| Crystal | Symmetry | Case | Theory | Remark | Result |
|---|---|---|---|---|---|
| CdPbS2 | P4/mmm | at 6 GPa | LDA | - | N(E) within ~0.2 eV of EF 0.139 states/eV per atom |
| Cd2SbI | - | 2D sheet | PBE | doubtful | ionization energy 4.0 eV |
| rhombohedral CoNiGe4 | #166 | - | LAK | doubtful: it includes the strain energy of another functional's geometry | E_f 0.0 eV atom⁻¹ |
| tetragonal CsGeI2Br | #123 | - | MACE-MPA-0 (machine-learned potential) | - | E_f -1.1 eV atom⁻¹ |
| MoSe2 (molybdenum diselenide) | - | 2D sheet, +0.5% uniaxial strain along a shortest lattice vector | Stillinger-Weber (force field) | - | strain-induced change in total energy 0.257 meV per atom; 2D uniaxial stress σ (positive in tension) 0.517 N/m |
| rhombohedral ordered In0.25Ga0.5Al0.25Sb | #160 | - | SevenNet-0 (machine-learned potential) | - | VRH shear modulus G 14.31 GPa; modulus of elasticity (Hill average) 38.45 GPa; C11 60.10 GPa; C12 31.43 GPa; C13 30.26 GPa; C33 64.53 GPa |
| LaV6Sn5 | R-3m | - | PBE | - | largest local magnetic moment (spin contribution) 0.000 μ_B |
| LiBiGe2O6 | P4/mmm | at 9 GPa | r²SCAN | - | cell volume per atom 10 Å³ per atom |
| InCu7O4 | C2/m | - | PBEsol | doubtful: the gap is so narrow that the bands may be inverted | directionally averaged hole effective mass (harmonic mean) 1.369 m0 |
| Y2InGaO6 | R3 | at 16 GPa | LAK | - | theoretical energy band gap 3.9 eV |
| trigonal ordered MgS0.5Se0.5 | #156 | - | PBEsol+D3(BJ) | - | cell volume per atom 24 Å³ per atom |
| orthorhombic ordered PbHf0.5Ti0.5O3 | #25 | -0.8% biaxial strain in the (001) plane | PBE | doubtful | directionally averaged hole effective mass (harmonic mean) 0.548 m0 |